Simulation summary

Formula & System & Theory & Remark & Result \\
\hline
(101) face of low-cristobalite SiO$_{2}$ carrying 4.9 Cl atoms per nm² & one impact of a neutral 25 eV Ar atom, 0° incidence (along the normal), aimed 0.1 Å from the top Si atom, passing an Cl 1.9 Å above the top at 0.79 Å and an Si at the top at 0.10 Å, slab temperature 0 K, depths from the uppermost host atom, positive into the slab & r²SCAN molecular dynamics & one trajectory, not a mean & kinetic energy of the projectile at t = 1.2 fs 25.00 eV; kinetic energy of the projectile at t = 7.1 fs 24.89 eV; kinetic energy of the projectile at t = 13 fs 23.85 eV; kinetic energy of the projectile at t = 19 fs 18.34 eV; kinetic energy of the projectile at t = 24.3 fs 9.90 eV; kinetic energy of the projectile at t = 29 fs 6.59 eV \\
amorphous gallium zinc oxide with an atomic Ga:Zn ratio of 5:1 & Ga atom (bonded to 5 O at 1.84 to 2.08 Å), quenched, defect-free, sample ID 7 & r2SCAN & such values missed their lab check; a learned potential made the glass & ⁷¹Ga quadrupolar coupling constant C_Q 22.5 MHz; electric field gradient asymmetry parameter 0.65 \\